First-principles data

Within r²SCAN+rVV10, Hf(NEtMe)4 adsorbed on bare monoclinic HfO2(-111) (coverage 0.76 per nm², intact) is found to have a surface distortion energy of 1.44 eV, a deformation energy of the adsorbate of 2.79 eV, an interaction energy of the deformed adsorbate and surface of -7.98 eV and a nonlocal dispersion contribution to the adsorption energy of -1.36 eV.

Within rev-vdW-DF2//r²SCAN+rVV10, the reaction Si2H6(g) → SiH3* + SiH3* (dissociative adsorption; SiH3 goes to the Si atom and SiH3 to the Sn atom) at the two atoms of one dimer (bare Si and bare Sn) on Si(001)-(2×1):H surface, apart from the reacting sites (2.36 nm² cell) (remark: r2SCAN+rVV10 missed its lab check on barriers; one fragment hasn't reached its own site; other bonds change too) is found to have an activation energy of the reverse reaction of 0.35 eV.

TiO<sub>2</sub>:Al (rutile, 2 Al_Ti + 1 V_O in 8 f.u.) (lowest arrangement found, (100) film at +1% biaxial strain, space group P1) was studied in r²SCAN+rVV10 (remark: not checked against measurements), where its total-energy difference (strained minus stress-free cell) equals 5.8 meV per formula unit and its ⟨σ<sub>∥</sub>⟩ (tension positive) equals 3.0 GPa.

An O atom (bonded to 1 In and 2 Zn; to 1 In and 3 Zn without the defect; 3.55 Å from the defect) at an O vacancy holding two H (charge +2; as one H on metal and a hydroxyl; the missing O was bonded to 2 In, 1 Ga and 1 Zn; nearest metals Ga at 1.7 Å, Zn at 2.2 Å, In at 2.3 Å, In at 2.3 Å and In at 3.7 Å) in amorphous phase of InGaZnO<sub>4</sub> (270 K/ps quench) was studied in r2SCAN (remark: such values missed their lab check; a learned potential made the glass), where its NQCC C_Q for ¹⁷O equals 4.38 MHz and its quadrupolar asymmetry equals 0.81.